Co3PdNi2 (space group P4/mmm), (110) surface, 3.5 Å film by HISS -> spin polarization near EF 69.40 %
I3 Ru1 (space group P6₃/mcm), Fe dopant on a Ru site (FeRu), 1 in 6 by DFT-r2SCAN -> spin polarization near EF 18.36 %, total spin magnetic moment of the cell 2.112 μ_B, maximum local spin moment 3.742 μ_B
Ca1 O4 Ti2 (space group Cmcm), Cr dopant on a Ti site (CrTi), 1 in 12 by DFT-r2SCAN -> spin polarization near EF -11.94 %, total spin magnetic moment of the cell 2.041 μ_B, maximum local spin moment 2.456 μ_B
1T-SiTe₂, Mn dopant on a Si site (MnSi), 1 in 9 by DFT-r2SCAN -> spin polarization near EF 1.61 %, maximum local spin moment 3.402 μ_B
Mg2Ru2Sn, (100) film, about 10 Å thick (on the ordered crystal's own axes), with Cd for the outermost Mg by HISS -> spin polarization near EF -27.99 %, maximum local spin moment 0.684 μ_B
Ba3Fe2O8 (space group R-3m) by WC -> spin polarization near EF 58.91 %, maximum local spin moment 2.215 μ_B
Nb2Co3Cu (space group R-3m), neutral Cu vacancy, 24-atom cell by r2SCAN+rVV10 -> spin polarization near EF -1.44 %, maximum local spin moment 1.743 μ_B
Al1 Ni2 O4 (space group I4₁/amd) by DFT-HSE06 -> spin polarization near EF 100 %
Sr2TiRuO6 (space group Fm-3m), Ba substituting for Sr, 1 in 8 by DFT-HSE06 -> spin polarization near EF -97.11 %, total spin magnetic moment of the cell 8 μ_B, maximum local spin moment 1.296 μ_B
NiAl2O4 (space group Fd-3m), Sn substituting for Al, 1 in 16 by SCAN+rVV10 -> spin polarization near EF -100 %, total spin magnetic moment of the cell 15 μ_B
Cr3 Rh4 (space group I4/mmm), (100)-oriented surface, 6.6 Å film by DFT-r2SCAN (remark: doubtful) -> spin polarization near EF 6.79 %, maximum local spin moment 3.101 μ_B
B2 ErZn (space group Pm-3m), (110) surface, 9.9 Å film by DFT-PBEsol -> spin polarization near EF -82.84 %, maximum local spin moment 2.484 μ_B